Simulation summary

Within HSE06+D3, Sb₄As₂Se₃ [P3̄m1, No. 164] is found to have a formation energy of -0.10 eV per atom.
Within DFT-r2SCAN, BiN₉ [P1̄, No. 2] is found to have a formation energy of 0.59 eV per atom.
Within r²SCAN+rVV10, Ge₄SbTe₅ [Immm, No. 71] is found to have a formation energy of 0.01 eV per atom.
CaLaCo4Ge4 [P4/mmm] was studied in DFT-r2SCAN, where its formation energy equals -0.46 eV per atom.
RhW₅Ta₆ [Immm, No. 71] was studied in r²SCAN+rVV10, where its formation energy equals -0.20 eV per atom.
Be₂AsN₃ [Cmc2₁, No. 36] was studied in DFT-HSE06, where its formation energy equals -0.61 eV per atom.
Lu₂Te₄O₁₁ [C2/c, No. 15] was studied in DFT-r2SCAN, where its formation energy equals -1.97 eV per atom.
Within DFT-HSE06, Tl3PO4 [P63] is found to have a formation energy of -1.57 eV per atom.